an In vacancy near the interface of Al2O3 on In0.5Ga0.5As(110), 7.0 Å into the In0.5Ga0.5As from interface 2, the lower (110) face of In0.5Ga0.5As against Al2O3, at a site bonded to 4 As by HSE (remark: one site in one model; a metastable level; the defect moves or rebonds away from this site; this method missed its lab check) -> ε(+3/+2) − E$_{VBM}$, In$_{0.5}$Ga$_{0.5}$As 0.36 eV, thermodynamic transition level (+3/+2), energy below the conduction band edge of In$_{0.5}$Ga$_{0.5}$As 0.16 eV, +3/+2 CTL referenced to the VBM of amorphous Al$_{2}$O$_{3}$ 3.71 eV, conduction band minimum of amorphous Al$_{2}$O$_{3}$ minus the (+3/+2) charge transition level 1.73 eV
4H-SiC [P6$_{3}$mc, #186], $\mathrm{O_{i}}$–$\mathrm{Si_{C}}$ pair, C(k) site, total magnetization 1 μ_B (q = +3) and 0 μ_B (q = +2) by DD-r2SCAN (remark: one charge is never the lowest (negative U); such values missed their lab check) -> full width at half maximum of the emission band at 0 K for electron capture at charge +3 0.42 eV
amorphous Ga-Zn-O with Ga:Zn = 1:1, O atom (bonded to 2 Ga and 2 Zn; 2.84 Å from the defect) at an O vacancy (charge 0; the missing O was bonded to 1 Ga and 2 Zn; nearest metals Ga at 1.5 Å, Zn at 1.6 Å, Zn at 1.8 Å, Zn at 2.9 Å and Zn at 3.8 Å) by r²SCAN (remark: such values missed their lab check; a learned potential made the glass) -> ¹⁷O NMR quadrupolar coupling parameter C_Q 3.00 MHz, η$_{Q}$ 0.64
HfZrO$_{4}$ [Pc, #7], $\mathrm{W_{Hf}}$–$\mathrm{C_{O}}$ pair, polar orthorhombic phase, Hf and Zr in alternate (001) planes, charge -1, spin 1/2, on the O site with 1 Hf and 2 Zr at a mean 2.11 Å, about C1 symmetry, nucleus: Hf with 7 O at 2.03 to 2.28 Å, 3.75 Å from the atom with the most spin by DD-PBE0 on HSE06 geometries -> spin-up minus spin-down electron count in the atom's Voronoi cell 0.003 electrons
lateral S diffusion within the coincidence-lattice interface of Ir(111) on Ti-terminated TiN(111), 16:13 surface unit cells, twist angle 13.9°, in-plane strain in TiN of 0.8% and 0.8% by r²SCAN (remark: this method missed its lab check; an idealized interface) -> migration energy of the substitutional sulfur–iridium vacancy complex along [-101] 3.35 eV, migration energy of the substitutional sulfur–iridium vacancy complex along [1-21] 3.35 eV, E$_{m}$ of the S interstitial/interstitialcy along [-101] 2.39 eV, E$_{m}$ of the S interstitial/interstitialcy along [1-21] 2.39 eV
the aqueous cleavage of the Sn-O bond of Sn(OH)-OSnOH (a cluster model of SnO) by OH⁻, 3 further explicit waters, etchant at 1 mol/L, hydrolysis by LC-ωPBE-D3(BJ)/SMD//B3LYP-D4 (remark: this method missed its lab check; includes the metal's uptake of water; the metal may hold too few waters; forms with a further bridge, which can be much lower, were left out) -> Gibbs free energy of the reactant complex relative to the separated reactants at 25 °C -97.7 kJ mol⁻¹, ΔG$_{PC}$ relative to isolated reactants (T = 25 °C) -79.0 kJ mol⁻¹
α-Al$_{2}$O$_{3}$ [R-3c, #167], $\mathrm{Pb_{Al}}$, net spin moment: 0 μB for charge +1, 1 μB for charge 0 by HSE -> (+1/0) CTL above the VBM 4.16 eV, (+1/0) CTL below the CBM 3.96 eV
bixbyite In$_{2}$O$_{3}$, $\mathrm{O_{i}}$–$\mathrm{H_{i}}$ pair, M$_{tot}$ = 1 μ_B at q = +2, M$_{tot}$ = 0 μ_B at q = +1, metastable state at q = +2 by HSE (remark: the pair isn't bound at some charges; such barriers missed their lab check, and real ones can be far lower) -> classical barrier to electron trapping by the defect in charge state +2, from configuration-coordinate curves 0.12 eV
a Si dangling bond (backed by three Si) near the interface of HfO2 on Si(001), 0.7 Å into the Si from interface 2, the lower (001) face of Si against HfO2, total charge 0, reaction: Si• + HF → Si-F + H by r2SCAN + transition-state theory with a kT/h prefactor (remark: one path at one site in one model; the released atom ends up bonded, not free; more than one step, with one saddle converged; a carrier stays in the bands, so the reacting atoms have another charge; not checked against measurements) -> log10(k$_{rev}$/s⁻¹) with zero-point energy correction at 125 °C 1.7, log10(k$_{rev}$/s⁻¹) with zero-point energy correction at 400 °C 6.5
interstitial O at the C54-TiSi$_{2}$(001)/N-terminated TiN(111) coincidence interface, 1.38 nm² per solute atom, 7:19 coincidence of surface unit cells, 4.2° in-plane rotation, strain in TiN of -3.1% and -3.6%, a-axis shortest and c-axis longest by r²SCAN (remark: not checked against measurements; an idealized interface, with no sites tried inside the TiN; may depend strongly on the coverage; the fracture surfaces are metastable; the host has moments that may be an artifact; the conductor would break within itself first) -> surface segregation energy of an interstitial solute from bulk TiSi$_{2}$ onto the TiN fracture surface (< 0 when bound) 0.74 eV
cyclo[C(CH$_{3}$)(SiH)CHCHCHCH] ring on Si-terminated ZrSi$_{2}$(021) with lattice constants c < a < b by rev-vdW-DF2 -> q$_{ads}$ (Bader) -1.16 e, work-function difference between the surface with and without the adsorbate, one adsorbate per 0.92 nm² -0.87 eV, highest adsorbate normal-mode frequency (harmonic approximation) 3109 cm-1
dissociation of adsorbed Ir(hfac)(CO)$_{2}$ into adsorbed Ir(hfac)(CO) and adsorbed CO on Ir(111) carrying 5.0 preadsorbed O atoms per nm², 1.61 nm² cell, hfac: hexafluoroacetylacetonate by harmonic transition-state theory on r2SCAN+rVV10//rev-vdW-DF2 (remark: the same calculation in rev-vdW-DF2 missed its lab check on clean surfaces' barriers; may be too fast, as any rise to the separated fragments isn't counted) -> log₁₀ of the forward rate constant k$_{f}$ (s⁻¹) at 200 °C 7.6, log₁₀ of the forward rate constant k$_{f}$ (s⁻¹) at 300 °C 8.5, log₁₀ of the forward rate constant k$_{f}$ (s⁻¹) at 400 °C 9.2, log10(reaction probability per collision from the gas) at 300 °C, site blocking by the layer ignored 0.0
rupture of the Si–N bond of Si(OSiH$_{3}$)$_{3}$-NHSiH$_{3}$ (a model cluster for silicon oxynitride) by a water molecule with the aid of NH$_{3}$ in aqueous solution, 3 additional explicit H₂O, etchant at 1 mol L⁻¹, associative reaction path by LC-ωPBE-D3(BJ)/SMD//B3LYP-D4 (remark: this method missed its lab check; in ωB97M-V/SMD it lies below a neighboring minimum, so is no barrier from that side) -> ΔG(separated reactants → TS2) at 25 °C (H transfer) 45.7 kJ mol⁻¹
solid Sm(C2H12B2N)3(thf) (C2H12B2N has SMILES [BH3-][N+]([BH3-])(C)C), molecular crystal, space group Pca21, 8 formula units per primitive cell by rev-vdW-DF2 -> average samarium–oxygen bond length 2.486 Å, average samarium–boron bond length 2.833 Å, shortest H···H contact between neighboring molecules 1.90 Å, minimum intermolecular C–H distance 2.70 Å, minimum intermolecular B–H distance 2.89 Å
amorphous phase of In-Ga-Zn-O with 1:3:6 cation stoichiometry, Zn atom (bonded to 4 O; 3.69 Å from the defect) at an O vacancy holding one H (charge +1; as H on metal; the missing O was bonded to 1 In, 1 Ga and 2 Zn; nearest metals Zn at 1.9 Å, Zn at 2.0 Å, Ga at 2.4 Å, In at 2.4 Å and Zn at 2.9 Å) by LAK on r2SCAN geometries (remark: such values missed their lab check; a learned potential made the glass) -> nuclear quadrupole coupling constant C_Q of ⁶⁷Zn 20.3 MHz
V$_{2}$AlC [P6$_{3}$/mmc, #194], Na diffusion by exchange with a vacancy, replacing aluminum, with an aluminum-site vacancy as its partner by r²SCAN (remark: not checked against measurements; activation energies built on it missed their lab check) -> barrier to migration parallel to the (001) plane 0.84 eV, E$_{saddle}$,max (solute hops) − E$_{min}$ (solute–vacancy pair) 0.45 eV
the gas-phase dissociative ionization e⁻ + Hf(NMe2)2(OEt) → Hf(NMe2)(OEt) + NMe2⁺ (rearranged) + 2 e⁻ by r2SCAN-D4//ωB97X-D3(BJ) (remark: not checked against measurements) -> thermochemical onset at 0 K 9.95 eV
rhombohedral BaTiO3 [R3m], interstitial Pt by DD-RSH-CAM (remark: a lower state may be missing; this method missed its lab check on levels) -> ZPL of the conduction-band-to-defect transition (initial charge state +3) 3.82 eV, lattice reorganization energy λ (e⁻ capture, initial q = +3) 0.97 eV, average phonon energy ⟨ħω⟩ for electron trapping at a defect of charge +3 74 meV, lower-bound Huang-Rhys factor for capture of an electron by the defect with charge +3 13.1, classical activation energy for non-radiative electron capture by a centre of charge +3 2.08 eV, luminescence band maximum for radiative capture of an electron by the defect with charge +3 2.85 eV
Ru(Me-amd)2(CO)2 adsorbed on Ru(0001), Me-amd: N,N'-dimethylacetamidinate by RPBE//rev-vdW-DF2 (remark: the same calculation in rev-vdW-DF2 missed its lab check) -> energy of adsorption (negative = exothermic) -0.78 eV
Sb$_{2}$Te$_{3}$ [R-3m, #166], tetradymite structure, stretched along [10-10] under uniaxial stress by r2SCAN+rVV10 (remark: past the first instability in r2SCAN+rVV10) -> strain energy at 7.5% tensile strain 29.5 meV per atom, strain energy at 10% tensile strain 49.3 meV per atom, strain energy at 11.2% tensile strain 59.9 meV per atom, strain energy at 12.5% tensile strain 70.5 meV per atom, strain energy at 15% tensile strain 92.4 meV per atom, strain energy at 17.5% tensile strain 116.0 meV per atom
a free-standing (0001) film of 4 cation layers cut from hexagonal (P-3m1) La2O3, indexed on a 3.9 × 3.9 × 6.1 Å cell, 2×2 cell, with 2 × (O added as a peroxide) on each face per 53 Å² cell by r2SCAN+rVV10 (remark: not checked against measurements; the k-mesh can miss a band edge) -> ionization energy averaged over both surfaces 5.41 eV, E$_{ea}$ averaged over the two sides 1.29 eV, calculated band gap (counting any surface states) 4.1 eV
shorted metal-ferroelectric-metal structure of Pca2_1 HfO$_{2}$(001) with N-terminated WN(0001) as top and bottom electrodes, single-domain slab with 8 cation planes, WN in the NiAs structure strained to fit it, atomically abrupt interfaces, polarization measured from the cubic fluorite structure by LDA on r2SCAN+rVV10 geometries (remark: the same calculation in HSE06 missed its lab check; the electrode is strained by up to 6.7%; an electrode reconstructed) -> n-type SBH (polarization away from the interface) 1.42 eV, hole Schottky barrier height with polarization pointing toward the interface 0.07 eV
gas-phase ligand exchange Pt(CH3)3Cp + Zn(C2H5)2 → Pt(C2H5)(CH3)2Cp + Zn(C2H5)(CH3) by r2SCAN-D4//ωB97X-D3(BJ) (remark: not checked against measurements) -> ΔH$_{rxn}$ at 298 K -22.6 kJ mol⁻¹
MoP [P-6m2, #187], freestanding (10-10) thin film (t = 1.12 nm), asymmetric slab of 8 atomic layers, ordered O adlayer (9.7 atoms/nm²) on the P-terminated top surface by PBEsol on rescaled r2SCAN geometries -> electronic density of states D(E$_{F}$) per atom of the conducting material 0.463 states/(eV atom)